According to r2SCAN+rVV10, HfCl4 adsorbed on a full inhibitor layer of (dimethylamino)trimethylsilane (bound by SiMe3(NMe2) + H* → SiC3H9* + C2H7N; 2.5 per nm²) on amorphous Si2N2O surface terminated with 1.7 NH2, 3.4 OH and 3.4 NH groups per nm² (1.18 nm² cell) (remark: one patch of a glass that a learned potential made; the slab has a lower form) has a nearest-neighbour distance from the molecule's Cl to surface H of 2.55 Å, a nearest-neighbour distance from the molecule's Hf to surface N of 2.33 Å, a h(Hf) of the precursor above the uppermost heavy atom of the unperturbed layer of -1.1 Å and a Q_Bader(adsorbate) of -0.07 e. At the r2SCAN+rVV10 level, MoCl5 adsorbed on a full inhibitor layer of 2,2,6,6-tetramethyl-3,5-heptanedione (enol) (bound by Hthd + OH* → C11H19O2* + H2O; 1.4 per nm²), less one molecule per cell, on amorphous SiO2 surface with an OH density of 4.1 nm⁻² (1.45 nm² cell) (remark: one patch of a glass that a learned potential made; the slab has a lower form) shows a nearest-neighbour distance from the molecule's Cl to surface H of 2.09 Å, a nearest-neighbour distance from the molecule's Mo to surface O of 2.23 Å, a h(Mo) of the precursor above the uppermost heavy atom of the unperturbed layer of -1.0 Å and a Q_Bader(adsorbate) of -0.07 e. According to r2SCAN+rVV10, dichlorobis(cyclopentadienyl)hafnium adsorbed on O-covered TiN(111) (1 ML O in the sites the next N layer would occupy), 1/3 of the O carrying H (0.93 nm² cell) has a nearest-neighbour distance from the molecule's Cl to surface H of 2.18 Å and a Q_Bader(adsorbate) of 0.04 e. At the r2SCAN+rVV10 level, HfCl4 adsorbed on a full inhibitor layer of bis(dimethylamino)dimethylsilane (bound by SiMe2(NMe2)2 + H* → SiC4H12N* + C2H7N; 2.0 per nm²), less one molecule per cell, on amorphous TiO2 with 4.1 OH per nm² (1.46 nm² cell) (remark: one patch of a glass that a learned potential made) shows a nearest-neighbour distance from the molecule's Cl to surface H of 2.00 Å, a nearest-neighbour distance from the molecule's Hf to surface O of 2.10 Å, a h(Hf) of the precursor above the uppermost heavy atom of the unperturbed layer of -1.7 Å and a Q_Bader(adsorbate) of -0.11 e. According to r2SCAN+rVV10, HfCl4 adsorbed on a full inhibitor layer of butylamine (bound by BuNH2 → C4H11N*; 1.7 per nm²), less one molecule per cell, on amorphous Si3N4 with 4.3 NH2 and 4.3 NH per nm² (1.16 nm² cell) (remark: one patch of a glass that a learned potential made; the slab has a lower form) has a nearest-neighbour distance from the molecule's Cl to surface H of 2.15 Å, a nearest-neighbour distance from the molecule's Hf to surface N of 2.16 Å, a h(Hf) of the precursor above the uppermost heavy atom of the unperturbed layer of -1.9 Å and a Q_Bader(adsorbate) of -0.26 e. At the r2SCAN+rVV10 level, MoCl5 adsorbed on a full inhibitor layer of (dimethylamino)trimethylsilane (bound by SiMe3(NMe2) + H* → SiC3H9* + C2H7N; 2.7 per nm²) on amorphous Al2O3 surface with an OH density of 7.2 nm⁻² (1.11 nm² cell) (remark: one patch of a glass that a learned potential made; the slab has a lower form) shows a nearest-neighbour distance from the molecule's Cl to surface H of 2.34 Å, a h(Mo) of the precursor above the uppermost heavy atom of the unperturbed layer of 0.6 Å and a Q_Bader(adsorbate) of -0.03 e.